We ran GGA-PBEsol on Y2ScN3 (space group Immm) and found that its E_f is -1.87 eV per atom.